Task: estimate the r²SCAN result for the (111) surface plane of Pt-Cu-In compound Pt2CuIn [P4/mmm, no. 123] (remark: on (111), nearest to Pt).
Answer: r2SCAN E_act for surface dissociation of H2 (gas-phase initial state) 0.09 eV, r2SCAN transition-state energy for H2 dissociation 0.09 eV and DFT-r2SCAN energy of side-by-side H2 dissociation products -0.82 eV

Task: estimate the r²SCAN result for the (001) surface of HfZr2TiSi6Se2 [Amm2] (remark: on the first side of (001), next to Se and Zr).
Answer: r2SCAN E_act for surface dissociation of H2 (gas-phase initial state) 2.1 eV, r2SCAN transition-state energy for H2 dissociation 2.10 eV and DFT-r2SCAN energy of side-by-side H2 dissociation products 1.83 eV

Q: What does r²SCAN give for the (001) surface plane of nickel chromium thorium nitride Ni2CrTh4N7 [Immm, no. 71] (remark: on (001), next to N and Th)?
A: The r2SCAN E_act for surface dissociation of H2 (gas-phase initial state) is 0.13 eV, the ΔE‡_diss(H2*, r²SCAN) is 0.20 eV, the r2SCAN transition-state energy for H2 dissociation is 0.13 eV and the DFT-r2SCAN energy of side-by-side H2 dissociation products is -0.22 eV.

Task: estimate the r²SCAN result for the (110) surface plane of beta-HgS [F-43m, no. 216] (remark: on (110), next to Hg and S).
Answer: r2SCAN E_act for surface dissociation of H2 (gas-phase initial state) 0.89 eV, r2SCAN transition-state energy for H2 dissociation 0.89 eV and DFT-r2SCAN energy of side-by-side H2 dissociation products 0.20 eV

Q: What does r²SCAN give for the (10-11) surface plane of Li-Mg-Ni-Zn compound LiMgNiZn3 [R3m, no. 160] (remark: on the NiZn2 side of (10−11), nearest to Ni)?
A: The r2SCAN E_act for surface dissociation of H2 (gas-phase initial state) is 0.04 eV.

Q: What does r²SCAN give for the (111) surface plane of Ni-Cu-Zn compound NiCuZn2 [P4/mmm, no. 123] (remark: on (111), nearest to Ni)?
A: The r2SCAN E_act for surface dissociation of H2 (gas-phase initial state) is 0.21 eV.

Task: estimate the r²SCAN result for the (111) surface plane of sodium bismuth oxide Na6Bi2O [C2/c, no. 15] (remark: on (111), nearest to Na).
Answer: r2SCAN E_act for surface dissociation of H2 (gas-phase initial state) 0.08 eV, ΔE‡_diss(H2*, r²SCAN) 0.17 eV and r2SCAN transition-state energy for H2 dissociation 0.08 eV

Q: What does r²SCAN give for the (001) surface of NaTi2W4Bi2 [I4/mmm] (remark: on (001), next to Bi and Na)?
A: The r2SCAN E_act for surface dissociation of H2 (gas-phase initial state) is 1.39 eV and the r2SCAN transition-state energy for H2 dissociation is 1.39 eV.

Q: What does r²SCAN give for the (001) surface plane of BaLaSiO3N [Pnma, no. 62] (remark: on (001), with the saddle 0.05 eV below the gas)?
A: The r2SCAN E_act for surface dissociation of H2 (gas-phase initial state) is 0 eV.

Task: estimate the r²SCAN result for the (0001) surface plane of hafnium lead boride Hf6Pb4B3 [R-3m, no. 166] (remark: on (0001), next to Pb).
Answer: r2SCAN E_act for surface dissociation of H2 (gas-phase initial state) 1.02 eV, r2SCAN transition-state energy for H2 dissociation 1.02 eV and DFT-r2SCAN energy of side-by-side H2 dissociation products 0.47 eV

Task: estimate the r²SCAN result for the (01-11) surface plane of Mg-Pt-Al compound MgPt2Al2 [P-3m1, no. 164] (remark: on (01−11), nearest to Pt).
Answer: r2SCAN E_act for surface dissociation of H2 (gas-phase initial state) 0.2 eV

Task: estimate the r²SCAN result for the (001) surface of layered perovskite Sr2RuO4 [I4/mmm] (remark: on (001), next to O and Sr).
Answer: r2SCAN E_act for surface dissociation of H2 (gas-phase initial state) 0.1 eV, ΔE‡_diss(H2*, r²SCAN) 0.27 eV, r2SCAN transition-state energy for H2 dissociation 0.10 eV and DFT-r2SCAN energy of side-by-side H2 dissociation products 0.09 eV

Task: estimate the r²SCAN result for the (0001) surface plane of gallium niobium oxide Ga2Nb3O8 [P6_3mc, no. 186] (remark: on the first side of (0001), next to Ga and O).
Answer: r2SCAN E_act for surface dissociation of H2 (gas-phase initial state) 0.32 eV, r2SCAN transition-state energy for H2 dissociation 0.32 eV and DFT-r2SCAN energy of side-by-side H2 dissociation products -1.12 eV

Q: What does r²SCAN give for the (110) surface plane of zinc manganese aluminum oxide ZnMn3Al8O16 [P-4m2, no. 115] (remark: on (110), next to Al and O)?
A: The r2SCAN E_act for surface dissociation of H2 (gas-phase initial state) is 0.76 eV and the r2SCAN transition-state energy for H2 dissociation is 0.76 eV.

Q: What does r²SCAN give for the (021) surface plane of barium zinc oxide BaZnO2 [Cmcm, no. 63] (remark: on (021), next to Ba and O)?
A: The r2SCAN E_act for surface dissociation of H2 (gas-phase initial state) is 0.03 eV, the ΔE‡_diss(H2*, r²SCAN) is 0.18 eV, the r2SCAN transition-state energy for H2 dissociation is 0.03 eV and the DFT-r2SCAN energy of side-by-side H2 dissociation products is -0.50 eV.

Task: estimate the r²SCAN result for the (100) surface of Ba7Nb2O12 [P2/c] (remark: on (100), next to Ba and O).
Answer: r2SCAN E_act for surface dissociation of H2 (gas-phase initial state) 0.23 eV, ΔE‡_diss(H2*, r²SCAN) 0.34 eV, r2SCAN transition-state energy for H2 dissociation 0.23 eV and DFT-r2SCAN energy of side-by-side H2 dissociation products 0.09 eV

Task: estimate the r²SCAN result for the (001) surface plane of NdBi15SbOSe10 [Pm, no. 6] (remark: on the Se side of (001), nearest to Bi and O).
Answer: r2SCAN E_act for surface dissociation of H2 (gas-phase initial state) 1.01 eV, ΔE‡_diss(H2*, r²SCAN) 1.13 eV and r2SCAN transition-state energy for H2 dissociation 1.01 eV

Q: What does r²SCAN give for the (110) surface of NiCuZnSn [F-43m] (remark: on (110), nearest to Ni)?
A: The r2SCAN E_act for surface dissociation of H2 (gas-phase initial state) is 0.18 eV.

Task: estimate the r²SCAN result for the (10-10) surface plane of gallium arsenide Ga37As34 [P3, no. 143] (remark: on the second side of (10−10), nearest to As and Ga).
Answer: r2SCAN E_act for surface dissociation of H2 (gas-phase initial state) 0.17 eV and r2SCAN transition-state energy for H2 dissociation 0.17 eV

Task: estimate the r²SCAN result for the (001) surface plane of Rh-Pd-Au-In compound RhPdAuIn2 [Amm2, no. 38] (remark: on the RhIn side of (001), nearest to Rh).
Answer: r2SCAN E_act for surface dissociation of H2 (gas-phase initial state) 0.11 eV

Q: What does r²SCAN give for the (100) surface of CoGeSe [P21/c] (remark: on (100), next to Co and Se)?
A: The r2SCAN E_act for surface dissociation of H2 (gas-phase initial state) is 0.9 eV, the ΔE‡_diss(H2*, r²SCAN) is 1.49 eV, the r2SCAN transition-state energy for H2 dissociation is 0.90 eV and the DFT-r2SCAN energy of side-by-side H2 dissociation products is 0.24 eV.

Task: estimate the r²SCAN result for the (001) surface plane of ThSbSe [P4/nmm, no. 129] (remark: on (001), next to Th).
Answer: r2SCAN E_act for surface dissociation of H2 (gas-phase initial state) 1.18 eV, ΔE‡_diss(H2*, r²SCAN) 1.26 eV, r2SCAN transition-state energy for H2 dissociation 1.18 eV and DFT-r2SCAN energy of side-by-side H2 dissociation products 0.69 eV

Task: estimate the r²SCAN result for the (010) surface plane of CrB-type YSi (remark: on (010), next to Si and Y).
Answer: r2SCAN E_act for surface dissociation of H2 (gas-phase initial state) 0.24 eV, ΔE‡_diss(H2*, r²SCAN) 0.41 eV, r2SCAN transition-state energy for H2 dissociation 0.24 eV and DFT-r2SCAN energy of side-by-side H2 dissociation products -0.30 eV

Q: What does r²SCAN give for the (100) surface of In2TiO2 [C2/m] (remark: on the O side of (100), next to O and Ti)?
A: The r2SCAN E_act for surface dissociation of H2 (gas-phase initial state) is 1.43 eV, the r2SCAN transition-state energy for H2 dissociation is 1.43 eV and the DFT-r2SCAN energy of side-by-side H2 dissociation products is 1.21 eV.